Ba3As2Sb (P-62m, No. 189)
functional: DFT-PBEsol
remark: doubtful: the gap is so narrow that the bands may be crossed or inverted
calculated direct band gap: 0.335 eV

Ag4Cd2SnGeS8 (Pm, No. 6), at 3 GPa
functional: SCAN
hole eff. mass (directional harmonic avg.): 0.444 mₑ

Lu3PdNi2 (P4/mmm), -1% biaxial strain in the (100) plane
functional: WC
average DOS within approximately ±0.2 eV of the Fermi level: 0.602 states/eV per atom

TiPt2S2Se4 (Cm, No. 8), sheared by +4.5% between the [100] and [010] axes
functional: rev-vdW-DF2
E_strained − E_unstrained: 5.715 meV atom⁻¹
shear stress component: 1.966 GPa

Sn3GaN (Cmcm, No. 63)
functional: MACE-MPA-0 (machine-learned potential)
remark: doubtful: it relaxed to a cell whose proportions differ from the given one's by over 8%
ΔH_f: 0.3 eV atom⁻¹

WAu4 (I4/mmm, No. 139)
functional: r2SCAN+D3(BJ)+SOC
ΔH_f: 0.2 eV atom⁻¹

Fe9Co2Pd (P4/mmm, No. 123)
functional: DFT-r2SCAN
bulk modulus: 186 GPa

Sr12Si3GeO4 (Pm, No. 6), +3% uniaxial strain parallel to [001]
functional: DFT-r2SCAN
distance from strontium to the furthest atom in its first coordination sphere: 2.617 Å
average Poisson strain: -0.604 %